DFT results

With HISS, we obtain for the N_2O≡Si• dangling bond with added S, near the Si4O5N2/Si(001) interface (1.9 Å into the amorphous Si4O5N2 from interface 1) (remark: one site in one model; the site was built around H, so may be tight; a lower structure may be missing; not checked against measurements) a sulfur binding energy (positive when bound, relative to the free atom) for a charge-conserving reaction at q = 0 of 3.40 eV, a sulfur binding energy (positive when bound, relative to the free atom) for a charge-conserving reaction at q = -1 of 4.66 eV, a binding energy relative to an isolated S atom with the Fermi level at the Si valence band maximum (positive = bound) of 2.11 eV, a binding energy relative to an isolated S atom with the Fermi level at Si midgap (positive = bound) of 2.82 eV and a binding energy relative to an isolated S atom with the Fermi level at the Si conduction band minimum (positive = bound) of 4.09 eV.